Simulation summary

formula	functional	shortest distance to an Mo atom at the most stable adsorption site [Å]	Δz from the clean surface's topmost atom, at the most stable binding site [Å]	Bader charge at the most stable site [e]	magnitude of the Hirshfeld atomic spin population N↑ − N↓ of the adatom at the minimum-energy site [Bohr magnetons]
single Ta adatom on Mo(110) with both in-plane lattice constants reduced by 3%	r²SCAN+rVV10	2.49	1.94	0.29	0.00